When U2RuGa8 (space group P4/mmm) (+0.8% uniaxial strain along [001]) is calculated with DFT-PBEsol (remark: not the ground state; doubtful), the total magnetic moment per atom is 0.32 μB per atom.